First-principles data

Compound & Space group & System & Method & Remark & Result \\
\hline
clean Si(111)-2×2 with adatoms & - & gain peak (mostly the symmetric P-H stretch of PH2 bonded to Si) in the infrared difference spectrum (after less before, reacting groups only, field normal to the surface, 20 cm-1 line width) of the step PH3(g) → PH2* + H* (at an adatom and the nearest rest atom (bare Si and bare Si)), 1.5 nm² cell & r2SCAN+rVV10 & the product may have lower forms & ω$_{harm}$ 2350 cm^-1 \\
reaction MoH2(Cp)* → MoH2* + (Cp)* on Si-terminated tetragonal MoSi2(112) & - & - & optB88-vdW//rev-vdW-DF2 & this method puts whole depositions too far uphill; the surface itself rearranges & ΔE of reaction with adsorbates at infinite separation 0.56 eV \\
an isolated pair of neutral Cl and Ru atoms & - & lowest electronic state found, relative to the separate atoms & scalar-relativistic PBE0 & not checked against measurements & pair interaction energy at an interatomic distance of 0.25 Å 8042.0 eV; pair interaction energy at an interatomic distance of 0.3 Å 5319.4 eV; pair interaction energy at an interatomic distance of 0.35 Å 3702.1 eV; pair interaction energy at an interatomic distance of 0.4 Å 2583.0 eV; pair interaction energy at an interatomic distance of 0.45 Å 1844.4 eV; pair interaction energy at an interatomic distance of 0.5 Å 1355.3 eV \\
NH$_2$/NH-terminated amorphous Si$_3$N$_4$ (4.3 NH$_2$/nm², 4.3 NH/nm²) & - & reaction [CH3O3S]* + MoO2Cl2 → Cl* + [CH3O3S]MoO2Cl at a full inhibitor layer of methanesulfonic acid (bound by MeSO3H + NH2* → CH3SO3* + NH3; 3.4 per nm²), 1.16 nm² of surface per supercell & ωB97M-V//r2SCAN+rVV10 & not checked against measurements; from a constrained structure, not a true saddle; its edge-sharing tetrahedra may be unusually reactive; one patch of a glass that a learned potential made; the slab has a lower form & ΔE‡ relative to the separated reactants 1.52 eV; energy barrier with respect to the adsorbed state 2.38 eV \\
zinc-blende BN & - & As$_{\mathrm{N}}$ & HSE06 & a charge may not be stable & upper limit of the stable charge-state range 2 e \\
1T-Ta$_2$CS$_2$ & - & r2SCAN-relaxed structure & PBEsol + Boltzmann transport with a constant mean free path & the same calculation in r2SCAN missed its lab check; without dispersion, so weakly bound layers or chains may lie too far apart; the mean Hall coefficient's sign depends on the scattering that is assumed; so anisotropic that a polycrystal's value can lie far from the mean; numerically unsure, as it hardly conducts in one direction & single-band carrier concentration at 295 K from the absolute value of the mean R$_H$ 1.54 ×10²² cm⁻³ \\
diamond (C) & - & Cr interstitial migration, path: the lowest for long-range travel, charge 0 & PBEsol & - & barrier height for migration 3.40 eV \\
bare non-crystalline InGaZnO$_4$ & - & surface O atom (bonded to 3 Zn, and to N of the adsorbate; 1.7 Å below the adsorbate-free surface's top heavy atom) beside reacted NF3 (split into NO (with O from the slab, on O), F (on In and Zn) and 2 × F (on Ga)), adsorbed at a surface density of 0.86 × 10¹⁴ per cm² & r2SCAN on r2SCAN+rVV10 geometries & one small patch, and a learned potential made the glass; other products may be lower; less sure, as electrons probably drifted into a level that the hole pulls down & q$_{Bader}$(O) with the core hole (hole charge included) -0.59 e \\
Cu_Co defect 3.0 Å beneath the Co/Si-terminated (100) surface of CoSi & - & - & r2SCAN+rVV10 on rescaled rev-vdW-DF2 geometries & the same calculation in rev-vdW-DF2 missed its lab check on pure metals; the slab may have a lower magnetic state & segregation energy E$_{seg}$ with respect to the same type of site at a depth of 4.3 Å (negative if this site is favoured) -0.16 eV \\
wurtzite GaN & P6$_3$mc, hexagonal & Fe$_{\mathrm{Ga}}$-V$_{\mathrm{Ga}}$ associate, charge -3, spin 5/2, about C1 symmetry, nucleus: Ga with 4 N at 1.93 to 1.96 Å, 3.18 Å from the atom with the most spin & HSE06 & the isotropic part lacks core polarization & A$_{iso}$(⁶⁹Ga) 5.74 MHz; axial hyperfine coupling constant b of ⁶⁹Ga (with A∥ = a + 2b) 0.85 MHz \\
elementary step BI$_3$* → BI$_2$* + I* on B-covered Mo(110) with 23.2 preadsorbed B atoms per nm² & - & slab area 1.12 × 10⁻¹⁴ cm² per cell & RPBE//rev-vdW-DF2 & - & activation barrier for the back reaction starting from separately adsorbed products 0.87 eV; apparent activation barrier, referenced to the gas-phase reactant -0.13 eV \\
pseudomorphic Pd on Ag(111) & - & 3 monolayers & r2SCAN+rVV10 & - & work function (WF) 5.11 eV; minimum first-layer–substrate Ag distance 2.80 angstrom; Bader charge per atom in the first layer -0.07 e; absolute Hirshfeld spin moment per atom of the top layer 0.42 μB; d-band centre of the outermost atomic layer, referenced to the Fermi energy -1.74 eV \\
Hf$_{0.5}$Zr$_{0.5}$O$_2$:(Nb,N) in the polar Pca2₁ phase, 6.25% cation-site Nb and 3.12% anion-site N & - & zero stress, one Hf$_{15}$Zr$_{15}$Nb$_2$O$_{62}$N$_2$ SQS supercell, best unconstrained minimum-energy path found for switching 32 f.u. & r2SCAN+rVV10 & - & cell volume per cation at the saddle point 33.54 Å^3; calculated band gap (at the transition state) 3.7 eV \\
rock salt Ga0.75Sc0.25N with Y on 12.5% of the cation sites & - & stress-free, one quasi-random Ga30Sc12Y6N48 cell & r2SCAN+rVV10 & this method missed its lab check & total energy relative to the wurtzite structure 349.0 meV per formula unit \\
amorphous SiO2 with 4.1 OH per nm² & - & reaction O-H* + MoOCl4 → O-MoCl4(OH)*, 1.45 nm² cell & rev-vdW-DF2//r2SCAN+rVV10 & not checked against measurements; one patch of a glass that a learned potential made; the product is barely a minimum; the slab has a lower form & reaction energy to the adsorbed products, relative to the separated reactants -0.04 eV \\
Al(C$_2$H$_5$)$_3$ + IrCl(CO)$_3$ → Al(C$_2$H$_5$)$_3$Cl + Ir(CO)$_3$ reaction with all species adsorbed on Al/Ir-terminated IrAl(110) & - & - & r2SCAN+rVV10//rev-vdW-DF2 & this method puts whole depositions too far uphill; a bond is so stretched that an adsorbate may be little more than its pieces & ΔE of reaction with adsorbates at infinite separation -0.45 eV \\
unpassivated Pt(111) surface & - & reaction RuO4 → RuO3* + O* (dissociative adsorption), slab model with a 1.07 nm² lateral cell & rev-vdW-DF2//r2SCAN+rVV10 & r2SCAN+rVV10 missed its lab check on barriers; its electronic state is in doubt & ΔE$_{TS}$ with reactants at infinite separation as reference -1.13 eV; E$_a$,rev 0.50 eV \\
α-Al2O3 & R-3c & interstitial O next to interstitial O, charge 0, C2 symmetry, local vibrational mode: the 3rd highest of 4 found about its light atoms, mostly of atoms other than the defect's O and O & HSE06 at r2SCAN's lattice & its lab check passed, but had no case like this; the structure may be metastable in r2SCAN & harmonic vibrational wavenumber 930 cm^-1 \\
the gas-phase ion-pair formation e⁻ + AlMe → Al⁺ + CH3⁻ + e⁻ & - & - & PBE0-D3(BJ)//ωB97X-D3(BJ) & not checked against measurements & thermodynamic threshold energy at 0 K 9.10 eV \\
[Fe(CH$_3$N$_5$)(OH)(H$_2$O)$_4$]²⁺ + CH$_2$N$_5$⁻ = [Fe(CH$_3$N$_5$)$_2$(OH)$_2$(H$_2$O)$_2$]⁺ + H$_2$O (aqueous) & - & ligand, in any protonation state: 5-aminotetrazolate & LC-ωPBE-D3(BJ)/SMD//B3LYP-D4 with no outer waters & the same calculation in ωB97M-V/SMD missed its lab check; the method's mean absolute error on like measurements is 8.8 log units & log₁₀ K$_{bind}$ (25 °C) 10.5 \\
CH$_2$CCHC adsorbed on the Ru(0001) surface & - & - & rev-vdW-DF2 & - & net Bader charge of the adsorbate -0.89 e; Δφ on adsorption at 1.02 nm² per adsorbate -0.33 eV; ω$_{max}$ of the adsorbate (harmonic) 3017 cm^-1 \\
CHCHCCHCHCHC* dissociation into CCHCHCHC* and C$_2$H$_2$* on Rh(111) & - & - & optB88-vdW//rev-vdW-DF2 & the same calculation in rev-vdW-DF2 missed its lab check & intrinsic activation energy of the surface step, from the adsorbed reactant 1.10 eV \\
polar orthorhombic HfO$_2$ & Pca2$_1$, orthorhombic & Ta$_{\mathrm{Hf}}$, total magnetic moment 0 μB for q = -3 and 1 μB for q = -4 & HSE06 & - & ΔQ (-3/-4) 7.82 amu^½ Å; ΔR$_{max}$ between charge states -3 and -4 0.44 angstrom \\
reaction Cu(hfac)2* → Cu(CF3C(O)CC(CF3)O)(hfac)* + H* on Al-terminated θ-CuAl2(001) precovered with 15.9 Al per nm² & - & 1.83 nm² cell, hfac: hexafluoroacetylacetonate & harmonic transition-state theory on RPBE//rev-vdW-DF2 & it may split as it lands; only an estimate, as no saddle converged; may be too fast, as any rise to the separated fragments isn't counted & log10 k$_f$(200 °C) in s⁻¹ -10.3; log10 k$_f$(300 °C) in s⁻¹ -6.2; log10 k$_f$(400 °C) in s⁻¹ -3.2 \\
Al(CH3O)(CH3)2 adsorbed on Al-terminated Al3Ta(110) & - & - & rev-vdW-DF2 & - & adsorption-induced change in zero-point energy 0.02 eV; net Bader charge of the adsorbate -0.79 e; Δφ on adsorption at 1.4 nm² per adsorbate -0.34 eV; ω$_{max}$ of the adsorbate (harmonic) 3013 cm^-1 \\
Si3Ge (P-4m2) with Sn on 0.694% of the Si sites (2.5×10²⁰ cm⁻³) & - & ordered alloy, periodic array of neutral dopants, site beside 2 Si and 2 Ge, at the undoped r2SCAN lattice, site symmetry mm2, no spin-orbit coupling & TASK on r2SCAN geometries & not checked against measurements; another form is close in energy, and other methods may prefer it & energy of the conduction valley at 0.33 of the way from Γ to Z relative to the band edge (undoped host) 0.254 eV; change on doping in the energy of the conduction valley at 0.33 of the way from Γ to Z relative to the band edge -0.002 eV \\
gaseous trimethoxy(propyl)silane (Si(nPr)(OMe)3) & - & O atom (bonded to C and Si; one of 3 alike), in the isolated-molecule limit & RPBE ΔSCF on r2SCAN+rVV10 geometries & - & O 1s binding energy (referenced to the vacuum level, calibrated to one measured line) 537.66 eV; O 1s BE shift from O with 2 bonded H neighbors in H$_2$O vapor -2.24 eV \\
clean W(110) single-crystal surface & - & ordered monolayer of the phosphonic acid C10H6F17O3P (R-PO(OH)2 → RPO3* + H2, R = 1H,1H,2H,2H-perfluorodecyl), areal density 2.36 nm⁻², 1-molecule supercell & optB88-vdW on rev-vdW-DF2 geometries & not checked against measurements; noisy by about 0.05 eV & φ (uncoated substrate) 5.06 eV \\
uncovered (111) face of copper & - & surface Cu atom (bonded to 9 Cu, and to N of the adsorbate; 0.2 Å above the adsorbate-free surface's top heavy atom) beside intact adsorbed MeNH2, adsorbed at a surface density of 1.14 × 10¹⁴ per cm² & RPBE ΔSCF on r2SCAN+rVV10 geometries & its lab check passed, but had no case like this & binding energy of the Cu 2p3/2 photoemission line (zero at the Fermi level, calibrated using one measured line) 932.52 eV; binding energy offset of the copper 2p3/2 photoemission peak from the substrate's own peak -0.29 eV \\
B3-type ZnO with Cd at 33.3% cation-site occupancy & - & fully relaxed, single Zn$_{32}$Cd$_{16}$O$_{48}$ SQS & LDA & the same calculation in HSE06 missed its lab check & calculated band gap (counting any defect levels) 0.1 eV \\
rutile TiO2 & P42/mnm & Ag on Ti's site & DD-RSH-CAM & less sure for a partly filled d or f shell; a charge may not be stable & charge-state transition level (+/0) referenced to the VBM 0.73 eV; charge-state transition level (+/0) under the CBM 3.34 eV; charge-state transition level (0/-) referenced to the VBM 0.83 eV; charge-state transition level (0/-) under the CBM 3.24 eV \\
gaseous InCl2(NSi2H6) & - & name: dichloro(disilylamido)indium & binary-encounter-Bethe (BEB) theory on Hartree-Fock orbitals with an ωB97M-V threshold & not checked against measurements & total cross section for ionization by electron impact at 10 eV 0.0173 Å²; total cross section for ionization by electron impact at 12 eV 0.294 Å²; total cross section for ionization by electron impact at 15 eV 2.17 Å²; total cross section for ionization by electron impact at 20 eV 6.83 Å²; total cross section for ionization by electron impact at 30 eV 13.1 Å²; total cross section for ionization by electron impact at 50 eV 18.0 Å² \\